Formula  Space group  Case  Method  Result
Mg3Zn5S7Se  P3m1  -  B3LYP  computed largest energy gap near the Fermi level 3.279 eV; computed gap between the highest occupied and lowest unoccupied levels 3.279 eV
FeB2 (iron diboride)  P63/mmc, No. 194  (10-10) face, 9.6 Å thick layer  DFT-PBEsol  mean NN distance 1.831 Å; slab thickness d between the centres of the outermost atoms 7.748 Å; minimum atomic pair distance r_min 1.700 Å